formula & symmetry & case & method & result \\
\hline
orthorhombic Nb$_4$W$_2$Si$_3$Ge & Amm2, no. 38 & - & PBEsol & longitudinal wave speed c$_L$ in a polycrystal 6.315 km/s; polycrystalline shear wave velocity 3.577 km/s; Debye temperature derived from elastic moduli 477.3 K \\
Al3NPAs & P1 & C substituting for N (site 2 of 2), 1 in 4 & HSE06 & calculated HOMO-LUMO energy gap ΔE$_{HL}$ 0.000 eV \\